Simulation summary

crystal & space group & system & theory & remark & result & experiment \\
\hline
freestanding (001)-oriented monoclinic HfO₂ (P21/c) thin film with a thickness of 2 cation layers & - & per face and per 26 Å² cell: 2 O exchanged, each for 2 F & PBEsol on r2SCAN+rVV10 geometries & not checked against measurements & surface energy (mean of both faces, relative to the crystal and free HF and H2O at 0 K) -0.91 J/m2; energy relative to the bulk monoclinic (P21/c) phase and free HF and H2O at 0 K -748.5 meV per cation; energy change from the bare film (per O replaced by 2 F, taking up HF and giving off H2O, negative if favorable) -2.316 eV; magnitude of the difference between its faces' vacuum levels 0.00 eV & - \\
freestanding (100)-oriented Hf₀.₅Zr₀.₅O₂ thin film 6 cation layers thick, cut from the ferroelectric orthorhombic Pca2_1 phase & - & polar c axis, alternating Hf and Zr planes, under +3% biaxial strain, clean surfaces & LDA on r2SCAN+rVV10 geometries & not checked against measurements; it may have no barrier to the lower form; only metastable & surface energy (mean of both faces, relative to the equally strained crystal) 1.91 J/m2; energy relative to the bulk monoclinic (P21/c) phase without strain 708.2 meV per cation; vacuum level at the polarization's positive face minus that at its negative face 0.44 eV & - \\
freestanding ZrO₂ membrane with (110) faces and 6 cation layers, derived from the tetragonal P42/nmc polymorph & - & Miller indices referred to a 3.6 × 3.6 × 5.2 Å cell, 1 NH₃ adsorbed per 26 Å² surface cell on each side & r2SCAN+rVV10 & not checked against measurements; it may have no barrier to the lower form; only metastable & surface energy (mean of both faces, relative to the crystal and free NH3 at 0 K) 1.40 J/m2; energy relative to the bulk monoclinic (P21/c) phase and free NH3 at 0 K 445.3 meV per cation; energy change from the bare film (per NH3 taken up, negative if favorable) -1.222 eV; energy above the lowest structure found for this film 115 meV per cation & - \\
NiSi₂ & - & (223) slab, unreconstructed fluorite lattice, miscut from (111), terraces capped by a whole Si-Ni-Si triple layer, second most favourable edge in PBEsol with chemical potentials halfway between their limits, 5-coordinate Si as the most undercoordinated atom, 1 additional Si atom per repeat compared with the bulk and terraces & RPBE on rescaled PBEsol geometries & not checked against measurements & surface energy (chemical potentials midway between the pure elements' limits) 1.11 J/m2 & - \\
orthorhombic Rh₂Si & Pnma & (111) slab, outer planes as cut: Rh/Si/Si/Rh at depths of 0.0/0.1/0.3/0.9 Å, axes: 5.5 × 3.9 × 7.4 Å & r2SCAN+rVV10//rev-vdW-DF2 & not checked against measurements & surface energy 2.61 J/m2 & - \\
free-standing wz-AlN(112̄0) (bulk space group P6_3mc, thickness of 12 cation layers) & - & clean slab & PBEsol on r2SCAN+rVV10 geometries & not checked against measurements & surface energy (mean of both faces) 2.44 J/m2; energy relative to the bulk wurtzite (P63mc) phase 339.3 meV per cation; magnitude of the difference between its faces' vacuum levels 0.00 eV & - \\
a free-standing (01-12) film of 6 cation layers cut from α (corundum, R-3c) Al2O3 & - & indexed on a 4.8 × 4.8 × 13.0 Å cell, bare & one-shot HSE06 on r2SCAN+rVV10 orbitals and geometries & not checked against measurements & surface energy (mean of both faces) 1.81 J/m2; energy relative to the bulk α (corundum, R-3c) phase 456.6 meV per cation & - \\
monoclinic CuAl & C2/m & (111) slab, outer planes as cut: Al2/Cu2/Al2/Cu at depths of 0.0/0.4/0.7/1.5 Å, axes: 12.1 × 4.1 × 6.9 Å & optB88-vdW//rev-vdW-DF2 & not checked against measurements & surface energy (at mid-range chemical potentials) 1.38 J/m2 & - \\
a free-standing (010) film of 3 cation layers cut from brookite (Pbca) TiO2 & - & indexed on a 9.2 × 5.4 × 5.1 Å cell, bare & one-shot HSE06 on r2SCAN+rVV10 orbitals and geometries & not checked against measurements & surface energy (mean of both faces) 0.88 J/m2 & - \\
orthorhombic RhSi & Pnma & (011) slab, outer planes as cut: Rh2/Rh2/Si2/Si2 at depths of 0.0/0.3/1.0/2.1 Å, axes: 5.6 × 3.1 × 6.4 Å & RPBE//rev-vdW-DF2 & not checked against measurements & surface energy (at mid-range chemical potentials) 2.31 J/m2 & - \\
cubic Al & Fm3̄m & (243) slab, non-reconstructed, misoriented from the (111) plane & LDA on rescaled PBEsol geometries & not checked against measurements & surface energy 1.13 J/m2 & Al (Fm-3m): mean surface energy 1.14 J/m² (in ultra high vacuum or helium) \\
free-standing wz-ZnO(112̄0) (bulk space group P6_3mc, thickness of 10 cation layers) & - & under -2% biaxial strain, clean surfaces & PBEsol in Quantum ESPRESSO on r2SCAN+rVV10 geometries & not checked against measurements & surface energy (mean of both faces, relative to the equally strained crystal) 1.12 J/m2 & - \\